Simulation summary

TaW6Mo (space group P2/m) by DFT-PBE → density of states N(E) averaged over approximately EF ± 0.2 eV 0.425 states/eV per atom
MnFe2Ni3 (space group Pmmm), (100) in-plane biaxial strain of -1.2% by DFT-PBEsol → density of states N(E) averaged over approximately EF ± 0.2 eV 1.087 states/eV per atom, spin polarization near EF 27.44 %, maximum local spin moment 2.380 Bohr magnetons, elastic strain energy 3.670 meV per atom, average in-plane stress (tensile positive) -4.966 GPa
Pb2Sn2Se3Te3 (space group Cm) by vdW-DF-cx → density of states N(E) averaged over approximately EF ± 0.2 eV 0.451 states/eV per atom
TaMoIr3Co3 (space group Amm2), (010) in-plane biaxial strain of +0.75% by DFT-PBEsol → density of states N(E) averaged over approximately EF ± 0.2 eV 0.735 states/eV per atom, elastic strain energy 2.763 meV per atom, average in-plane stress (tensile positive) 4.620 GPa
WMo (space group Cmmm) by LDA (VWN) → density of states N(E) averaged over approximately EF ± 0.2 eV 0.547 states/eV per atom
alpha-NiS, initialized in the P63/mmc phase by RPBE → density of states N(E) averaged over approximately EF ± 0.2 eV 0.685 states/eV per atom, average Fermi velocity 3.238 10⁵ m/s
Sn7Si3 (space group Imm2), +2% biaxial strain in the (001) plane by vdW-DF → density of states N(E) averaged over approximately EF ± 0.2 eV 0.560 states/eV per atom, elastic strain energy 3.984 meV per atom, average in-plane stress (tensile positive) 1.145 GPa
FeCoPtNi (space group Pmm2) by vdW-DF-C09 → density of states N(E) averaged over approximately EF ± 0.2 eV 1.036 states/eV per atom, average Fermi velocity 2.765 10⁵ m/s, spin polarization near EF -59.71 %, maximum local spin moment 2.717 Bohr magnetons
ZnSiN2 (space group P-6m2) by DFT (LDA) → density of states N(E) averaged over approximately EF ± 0.2 eV 0.379 states/eV per atom
Zn4Sb2S (space group P4/mmm) by DFT-PBEsol → density of states N(E) averaged over approximately EF ± 0.2 eV 0.363 states/eV per atom
Ni8CO (space group P4/mmm), AFM, alternating (100) planes by DFT-PBEsol → density of states N(E) averaged over approximately EF ± 0.2 eV 1.341 states/eV per atom, spin polarization near EF -41.39 %, maximum local spin moment 0.643 Bohr magnetons, energy with respect to the ferromagnetically initialized state 0.00 meV per Ni atom
TiMoH (space group Cm) by WC → density of states N(E) averaged over approximately EF ± 0.2 eV 0.731 states/eV per atom, average Fermi velocity 3.545 10⁵ m/s
Mn3Sn (space group P6_3/mmc), (0001) in-plane biaxial strain of +1% by DFT-PBEsol (remark: doubtful) → density of states N(E) averaged over approximately EF ± 0.2 eV 0.980 states/eV per atom, spin polarization near EF 12.55 %
TiN, (001) in-plane biaxial strain of +3% by DFT (r2SCAN) → density of states N(E) averaged over approximately EF ± 0.2 eV 0.441 states/eV per atom, average Fermi velocity 6.866 10⁵ m/s, elastic strain energy 32.82 meV per atom, average in-plane stress (tensile positive) 17.11 GPa
Ti2PdNiSi4 (space group Pm), pressure: 4.5 GPa by DFT-PBEsol → density of states N(E) averaged over approximately EF ± 0.2 eV 0.437 states/eV per atom
HfTiCoSi2 (space group I-4m2) by DFT (LDA) → density of states N(E) averaged over approximately EF ± 0.2 eV 1.181 states/eV per atom, spin polarization near EF 5.97 %, maximum local spin moment 0.155 Bohr magnetons
Pd2Ni2GeSi3 (space group Pm), (001) in-plane biaxial strain of +1% by BLYP → density of states N(E) averaged over approximately EF ± 0.2 eV 0.311 states/eV per atom
B4N3Sb (space group P3m1) by MS2 → density of states N(E) averaged over approximately EF ± 0.2 eV 0.112 states/eV per atom
φ-AgIn2 (space group I4/mcm), +3.6% biaxial strain in the (100) plane, other dimensions held by DFT-PBEsol → density of states N(E) averaged over approximately EF ± 0.2 eV 0.407 states/eV per atom, average in-plane stress (tensile positive) 4.456 GPa
Sr2MoCrO6 (space group P4/mmm), +2% biaxial strain in the (001) plane by DFT (LDA) (remark: not the ground state) → density of states N(E) averaged over approximately EF ± 0.2 eV 0.378 states/eV per atom, spin polarization near EF 26.44 %, maximum local spin moment 2.103 Bohr magnetons, average in-plane stress (tensile positive) 7.375 GPa
Cd2SeTe (space group R-3m) by DFT-PBE → density of states N(E) averaged over approximately EF ± 0.2 eV 0.310 states/eV per atom, average Fermi velocity 4.461 10⁵ m/s
hcp Fe (space group P6_3/mmc) by DFT-PBEsol → density of states N(E) averaged over approximately EF ± 0.2 eV 1.175 states/eV per atom, average Fermi velocity 3.710 10⁵ m/s, Hill shear modulus 206.1 GPa, Young's modulus E in the Hill approximation 510.4 GPa [lab value: Fe (bcc, Im-3m): Young's modulus = 211.4 GPa; Fe (α, Im-3m): shear modulus = 80 GPa (298 K)]
B2 CoAl by DFT-PBE (remark: doubtful) → density of states N(E) averaged over approximately EF ± 0.2 eV 0.447 states/eV per atom
orthorhombic Cu2GeSe3 (space group Imm2), -0.5% biaxial strain in the (001) plane by DFT (r2SCAN) → density of states N(E) averaged over approximately EF ± 0.2 eV 0.123 states/eV per atom, elastic strain energy 0.308 meV per atom, average in-plane stress (tensile positive) -0.396 GPa
Na5NiSN2 (space group P4/mmm) by DFT-PBEsol → density of states N(E) averaged over approximately EF ± 0.2 eV 0.510 states/eV per atom, spin polarization near EF 98.65 %, maximum local spin moment 0.477 Bohr magnetons
RhCuAl2 (space group P4/mmm), -2% biaxial strain in the (001) plane by DFT-PBEsol → density of states N(E) averaged over approximately EF ± 0.2 eV 0.284 states/eV per atom, average Fermi velocity 7.421 10⁵ m/s, elastic strain energy 6.022 meV per atom, average in-plane stress (tensile positive) -3.783 GPa
AgWO3 (space group Pm-3m) by LAK (remark: doubtful) → density of states N(E) averaged over approximately EF ± 0.2 eV 0.221 states/eV per atom
Fe4STe3 (space group Pmm2), +1% biaxial strain in the (100) plane by optB88-vdW (remark: doubtful) → density of states N(E) averaged over approximately EF ± 0.2 eV 0.748 states/eV per atom, spin polarization near EF -12.97 %, maximum local spin moment 1.990 Bohr magnetons
NaAlSi (space group P4/nmm), (110) in-plane biaxial strain of +1%, no out-of-plane cell relaxation by DFT (LDA) → density of states N(E) averaged over approximately EF ± 0.2 eV 0.141 states/eV per atom, elastic strain energy 1.154 meV per atom, average in-plane stress (tensile positive) 0.923 GPa
Ca3In (space group Fm-3m), (001) in-plane biaxial strain of +2% by AM05 → density of states N(E) averaged over approximately EF ± 0.2 eV 0.712 states/eV per atom, average Fermi velocity 4.180 10⁵ m/s
CuInO2 (space group P3m1), -0.75% biaxial strain in the (0001) plane by DFT (LDA) → density of states N(E) averaged over approximately EF ± 0.2 eV 0.417 states/eV per atom, average Fermi velocity 1.954 10⁵ m/s, elastic strain energy 0.920 meV per atom, average in-plane stress (tensile positive) -1.448 GPa
BiSbTe3 (space group R3m) by DFT (LDA) (remark: doubtful) → density of states N(E) averaged over approximately EF ± 0.2 eV 0.272 states/eV per atom